Simulation summary

Within DFT-r2SCAN, LiBH4 (P63mc) is found to have a formation enthalpy of -0.3 eV/atom. When LiBH4 (Pnma) is measured, the formation enthalpy is -45.6 kcal/mol (298 K).
Y3As2Te (P-3m1) was studied in phonons alone in r2SCAN, at 300 K, where its r2SCAN electron mean free path at 300 K equals 15.3 nm.
trigonal Li$_{2}$BiSe$_{2}$Br (P-3m1) was studied in DFT-PBEsol, where its density ρ equals 5.66 g/cm^3.
rhombohedral Li$_{15}$Mg$_{6}$Cu$_{15}$Sb$_{4}$ (R-3m) (wavelength: 555, thickness: 10) was studied in DFT-PBEsol, where its minimum principal-axis plasma energy ħω_p,min equals 0.50 eV and its second-largest principal plasma energy ħω_p as a fraction of the largest equals 1.
rhombohedral InGaS$_{2}$ (R3m) was studied in r2SCAN+rVV10 with independent particles and r2SCAN+rVV10's gap, where its ion-clamped dielectric constant within the independent-particle approximation (IPA) equals 6.96 and its spread in the absorption edge across light polarizations equals 1.12 eV.
Within Boltzmann equation in PET-MAD, on a structure that the potential relaxed and DFT didn't, BaPt3Se4 (P4/m) (temperature: 300) is found to have a wave-like tunneling fraction of κ$_{L}$ at 300 K from the Boltzmann transport equation with a machine learning potential of 1 %, a relative contribution of four-phonon processes to the scattering of heat-carrying modes at 300 K, from the Boltzmann transport equation with a machine-learned potential of 7 % and a mean free path above which phonons carry half of the heat at 300 K (Boltzmann transport, machine-learned potential) of 35.4 nm.
Within DFT-PBE, orthorhombic SrCdAl (Imma) (wavelength: 300, thickness: 10) is found to have a chroma √(a*² + b*²) of 10, a solar absorptance α$_{s}$ (flat surface) of 30 %, a visible light transmission (VLT) at 10 nm film thickness of 35 %, a spectral width of the hyperbolic region of 0.00 eV and a reflectivity difference ΔR between polarisations at λ = 300 nm of 8 points.
Within r2SCAN+rVV10, orthorhombic Lu$_{2}$Ni$_{2}$Pb (Cmmm) is found to have a largest principal plasma frequency of 5.81 eV and a difference between the maximum and minimum plasma frequencies of 2.93 eV.
Within PBEsol, harmonic, β1-NiZn (element: Zn) is found to have a lowest zone-centre optic phonon wavenumber calculated with PBEsol (negative when imaginary) of 224 cm⁻¹, an ω$_{max}$(Γ) (PBEsol, no NAC) of 267 cm⁻¹, a PBEsol frequency of the softest cell-doubling mode (negative values denote imaginary modes) of 67 cm⁻¹, a largest imaginary phonon frequency from PBEsol (shown as negative, 0 if none) of 0 cm⁻¹, an upper edge of the PBEsol phonon spectrum of 279 cm⁻¹ and a PBEsol mean phonon frequency ⟨ω⟩ of 184 cm⁻¹.
Within DFT-HSE06, ThTi2O6 (P-31m) is found to have a computed band-gap energy of 4.9 eV.
Within derived from G0W0 from r2SCAN, orthorhombic AlOBr (Pmmn) is found to have a computed QP gap at the G0W0 level of 7.03 eV.
trigonal Tl$_{2}$TiF$_{6}$ (P-3m1) was studied in DFT-r2SCAN, where its static k value equals 24.
Within DFT-PBEsol, tetragonal LaIrIn$_{5}$ (P4/mmm) is found to have a phonon-limited electrical resistivity at 300 K in the lowest-resistivity direction of 12.45 micro-ohm cm, a resistivity anisotropy ρ$_{max}$/ρ$_{min}$ of 1.47, a phonon contribution to the electrical resistivity at 77 K (Ziman formula) of 2.78 micro-ohm cm, a temperature coefficient of resistivity (TCR) due to electron-phonon scattering at 300 K of 0.35 % per K, a τ$_{Drude}$(300 K) of 15.8 fs and a ħω_p (PBEsol) of 4.71 eV.
rhombohedral LiMnSb (R-3m) was studied in r2SCAN, averaged at 300 K, where its average hole effective mass equals 0.53 m_e.
Within DFT-r2SCAN, orthorhombic Ba$_{2}$Pd$_{3}$Ge$_{5}$ (Ibam) is found to have a density ρ of 7.47 g/cm^3, an E$_{hull}$ (compound itself excluded from the hull) of 26 meV atom⁻¹, an atomization energy per atom of 4.20 eV/atom and a density of states at the Fermi energy of 0.46 per eV per atom.
Bi2GeTe4 (R-3m) was studied in optB86b-vdW, where its formation enthalpy equals -0.2 eV/atom. When it is measured, the formation enthalpy is -114 kJ/mol.